## porous organosilicate glass (SiCOH) with two methyl groups to three Si (modelled as Si27C18O45H54), reaction Si-CH3 + NH3 → Si-NH2 + CH4 of one molecule with one Si-CH3 bond, at one 1.83 Å bond picked as typical, with the attacked Si bonded to 3 O and 1 C, and the leaving C to 3 H and 1 Si at angles of 110°, 110° and 112° to the bond
r²SCAN on r²SCAN+rVV10 geometries results
remark: not checked against measurements; the glass is a bond-switching model
energy of the molecule beside the bond before it reacts (relative to the free gas and the empty glass): -0.21 eV

## monoclinic As2Se3 [P21/c], Br on Se's site, on the 4e site with 2 As neighbours at a mean 2.43 Å
DD-RSH-CAM results
remark: this method missed its lab check
highest stable charge: 1 e
lowest stable charge: -1 e

## Al(N)3 dangling-bond defect near the interfaces of Si3N4 with the polar faces of Al0.25Ga0.75N, 0.7 Å into the Al0.25Ga0.75N from interface 1, the metal face, (0001), of Al0.25Ga0.75N against Si3N4, total charge +1, reaction: Al-H + H on an anion → bare Al + H2
DFT-r2SCAN results
remark: one path at one site in one model; not checked against measurements
energy of the initial state relative to the neutral dangling bond alone, H2 in the gas and a hole at the valence edge of Al0.25Ga0.75N: -3.24 eV
energy of the transition state relative to the neutral dangling bond alone, H2 in the gas and a hole at the valence edge of Al0.25Ga0.75N: -2.16 eV
energy of the final state relative to the neutral dangling bond alone, H2 in the gas and a hole at the valence edge of Al0.25Ga0.75N: -2.36 eV

## indium gallium zinc oxide [R3m], Ir-for-Ga substitution (IrGa), atoms exchanged with reservoirs of the pure elements
r²SCAN with HSE06 band edges results
remark: not checked against measurements
formation energy with Fermi level in mid gap: 5.44 eV
most stable charge with Fermi level in mid gap: 1 e

## gas-phase reaction GaMe2(dmp) → GaMe2 + dmp, dmp: 3-dimethylaminopropyl
PBE0-D3(BJ) results
remark: not checked against measurements
bond dissociation enthalpy at 298 K: 360.6 kJ/mol
reaction entropy at 298 K and 1 bar: 225 J/(mol K)

## O vacancy near the amorphous HfO2/amorphous InGa3Zn2O8 interface, 1.0 Å into the amorphous HfO2 from interface 1, total charge +2, reaction: H in the O vacancy + H on a nearby anion → the vacancy + H2
r²SCAN + harmonic transition-state theory results
remark: one path at one site in one model; the H2 is bound to the site; the reactants have a lower arrangement; only H's modes are counted, with one too many at the saddle; no tunnelling; not checked against measurements
kinetic isotope effect on the forward rate, hydrogen over deuterium (at 125 °C): 1.9
kinetic isotope effect on the forward rate, hydrogen over deuterium (at 400 °C): 1.4

## zinc blende AlN with Ti on 4.17% of the cation sites and C on 4.17% of the anion sites, stress-free, one quasi-random Al46Ti2C2N46 cell
DFT (LDA) results
remark: not checked against measurements
energy relative to the wurtzite phase: 47.1 meV per formula unit

## electron-induced loss of a singly charged bromine cation from gas-phase CdBr2 leaving neutral CdBr and 2 free electrons
CCSD(T)//ωB97X-D3(BJ) results
remark: not checked against measurements
thermochemical threshold energy at 0 K: 15.07 eV

## TiSi2 [Fddd], P trapped at a vacancy of Si
r²SCAN+rVV10 on rescaled r²SCAN geometries results
remark: not checked against measurements; a lower, broken-up form of the interstitial isn't counted
log10 of the vacancies per host atom needed to trap half of the P (100 °C): -71.5
log10 of the vacancies per host atom needed to trap half of the P (400 °C): -39.4
log10 of the vacancies per host atom needed to trap half of the P (800 °C): -24.6

## greenockite (cadmium(II) sulfide), interstitial Ti (Ti_i)
DD-RSH-CAM results
remark: a lower state may be missing; this method missed its lab check on levels
emission width at 300 K (electron capture at charge +3): 0.39 eV

## rutile (titania), Al-for-Ti substitution (AlTi), charge +1, spin 1, about Cs symmetry, nucleus: Al with 6 O at 1.87 to 1.95 Å, part of the defect, 1.95 Å from the atom with the most spin
r²SCAN on HSE06 geometries results
net spin on the atom (in its Voronoi cell): -0.014 electrons

## oxygen vacancy in amorphous In–Ga–Zn–O (In:Ga:Zn = 2:1:2), simulation cell of 161 atoms, sample ID 1
HISS results
remark: a learned potential made the glass; not checked against measurements
transition level below conduction band (+2/0, between each charge's most stable site): -0.21 eV

## the gas-phase dissociative electron attachment e⁻ + SiCl2(OH)2 → SiCl(OH)2⁻ + Cl
B2GP-PLYP-D3(BJ)//ωB97X-D3(BJ) results
remark: not checked against measurements
thermochemical threshold energy at 0 K: 2.89 eV

## B on Si's site with added H near the interface of HfO2/SiO2 on Si0.75Ge0.25(001) strained to Si, interface 1 (upper (001) face of Si0.75Ge0.25 under SiO2), 3.1 Å into Si0.75Ge0.25
HISS results
remark: one site in one model; shallow levels aren't counted
stable charge across the gap of Si0.75Ge0.25: 0.00 e

## gallium(III) arsenide [F-43m], Sc_Ga at the (111) extrinsic stacking fault, q = 0
r²SCAN (VASP) results
Bader charge of Sc (on the site nearest the fault plane): 1.6 e
shortest Sc-As distance (on the site nearest the fault plane): 2.595 Å
displacement of Sc off its site (on the site nearest the fault plane): 0.07 Å
Bader charge of Sc (far from the fault): 1.6 e
shortest Sc-As distance (far from the fault): 2.593 Å
displacement of Sc off its site (far from the fault): 0.00 Å

## amorphous Si3N4, surface groups: 4.3 NH2/nm² + 4.3 NH/nm², benzoic acid adsorbed, supercell area of 1.16 nm²
HSE06-D3(BJ)//r²SCAN+rVV10 results
remark: not checked against measurements; one patch of a glass that a learned potential made; the slab has a lower form
molecular adsorption energy (negative if bound): -1.24 eV

## bare Cu(111) surface, reaction Hf(NEtMe)4 → C12H31HfN4* + H* (by C-H scission; Hf(NEtMe)4 = tetrakis(ethylmethylamido)hafnium) at a full inhibitor layer of 3-hexyne (bound by hexyne → C6H9* + ½ H2; 2.7 per nm²), supercell area of 1.48 nm²
r²SCAN+rVV10 results
remark: an unconfirmed saddle; the inhibitors move aside, over an unknown barrier
reacting C-H distance at the transition state: 2.04 Å
reacting H-Cu distance at the transition state: 1.75 Å
reacting C-Cu distance at the transition state: 3.42 Å

## Mo [Im-3m], in tension along [211], other stresses relaxed
DFT-PBEsol results
remark: the same calculation in r2SCAN missed its lab check
ideal tensile strength (first peak of the true stress): 28.5 GPa

## the reaction Ru(CH2CHCHCH2)* + O* → Ru(CH2CHCHCH)* + OH* on Ru(0001)
r²SCAN+rVV10//rev-vdW-DF2 results
remark: this method puts whole depositions too far uphill
reaction energy (each species adsorbed separately): 0.51 eV

## a-Al2O3 (7.2 OH/nm²), reaction O-H* + Mo(MeCp)(CO)2(NO) → O-Mo(CO)2(NO)* + MeCpH (Mo(MeCp)(CO)2(NO) = dicarbonyl(methylcyclopentadienyl)(nitrosyl)molybdenum) at a full inhibitor layer of bis(dimethylamino)dimethylsilane (bound by SiMe2(NMe2)2 + H* → SiC4H12N* + C2H7N; 1.8 per nm²), A = 1.11 nm², P = 10 Pa
transition-state theory on optB88-vdW//r²SCAN+rVV10 results
remark: not checked against measurements; an unconfirmed saddle; one patch of a glass that a learned potential made; the slab has a lower form; with estimated vibrations
log10 of the rate constant of the reaction from the adsorbed state in s⁻¹ (250 °C): -8.7

## otherwise clean Si(001)-2×1, reaction AsH2* → AsH* + H* (decomposition of an adsorbed fragment; the group's H moves to a surface Si atom that is bonded to its site, and its As atom bonds to a surface Si atom that is bonded to its site) at neighbouring atoms of two dimers in one row (Si-AsH2 and Si-H), 2.36 nm² cell
HSE06-D3(BJ)//r²SCAN+rVV10 results
remark: not checked against measurements; a state with two lone dangling bonds may have a lower, spin-polarized form; the reference surface isn't in its lowest form
reaction energy: -0.44 eV

## a-SiO2 with 4.1 OH/nm², reaction O-H* + O-SiMe2(NMe2)* → (O)2SiMe2* + HNMe2 (later ligand exchange; following O-H* + SiMe2(NMe2)2 → O-SiMe2(NMe2)* + HNMe2; the grafted Si is bonded to one O of the surface), surface supercell of 1.45 nm²
ωB97M-V//r²SCAN+rVV10 results
remark: r2SCAN+rVV10 missed its lab check on barriers; a lower path may exist; one patch of a glass that a learned potential made
activation barrier: 0.81 eV
reverse barrier (from the adsorbed products): 0.99 eV

## NH2 adsorbed on hydroxylated hexagonal La2O3(0001) with 10.0 OH per nm², molecular adsorption, coverage 0.83 nm⁻²
r²SCAN+rVV10 results
remark: one of several forms of this termination; the surface is metastable, as it has a lower form
shortest bond from adsorbate N to surface La: 2.73 Å
shortest hydrogen bond (N-H···O, from the adsorbate's H to the acceptor): 2.14 Å
largest change in N-H bond length on adsorption: 0.005 Å

## gaseous Fe(CO)3(OH2)⁺, quartet, cation of: aquatricarbonyliron
ωB97X-D3(BJ) results
remark: a ground state's spin is unsure
Hirshfeld charge on the Fe atom: 0.22 e
least positive Hirshfeld charge on one carbonyl ligand: 0.16 e
most positive Hirshfeld charge on one carbonyl ligand: 0.17 e
Hirshfeld charge on the aqua ligand: 0.29 e
Hirshfeld spin population on the Fe atom: 2.80
lowest Hirshfeld spin population on one carbonyl ligand: 0.04